DFT results

Formula & Symmetry & Case & Functional & Remark & Result \\
\hline
Na3TaSe4 & I-42m & - & SCAN & doubtful: it includes the strain energy of another functional's geometry & formation enthalpy -1.09 eV/atom \\
ZrTaNb & P3m1 & - & hybrid DFT (HSE06) & - & D(E) averaged from about 0.2 eV below to about 0.2 eV above E$_F$ 0.980 states/eV per atom; average electron speed at the Fermi level 3.948 10⁵ m/s \\
tetragonal BaCaMnO$_4$ & I4mm, No. 107 & [001] axis strained by +1.5%, remaining dimensions unchanged & r2SCANh & - & theoretical band gap 1.84 eV \\
Mg3Pt2Sn2 & R-3m & - & DFT (r2SCAN) & - & D(E) averaged from about 0.2 eV below to about 0.2 eV above E$_F$ 0.257 states/eV per atom; elastic stiffness constant C$_{11}$ 161.7 GPa; elastic stiffness constant C$_{12}$ 129.3 GPa; elastic stiffness constant C$_{13}$ 57.48 GPa; elastic stiffness constant C$_{33}$ 107.8 GPa; elastic stiffness constant C$_{44}$ 21.73 GPa \\